Calculated properties

CaSiAs₂ (I4̄2d) / HSE06 / calculated minimum direct band gap: 2.09 eV
HgCr2O7 (P21) / r2SCAN+U / calculated minimum direct band gap: 2.34 eV
Ca2DyTaO6 (R3) / HSE06 (remark: 4f levels left out) / calculated minimum direct band gap: 6.39 eV
GaInO₃ (R3c) / HSE06 / calculated minimum direct band gap: 3.50 eV / bandgap calculated with spin–orbit coupling (SOC): 3.43 eV; vs observed: GaInO3 (β-Ga2O3 type, C2/m): band gap = 3.3 eV (approximate)